Calculated properties

Ga2Co2Cr3 (space group R3m) was studied in DFT-r2SCAN, where its largest sphere-integrated spin magnetic moment equals 2.64 μ_B.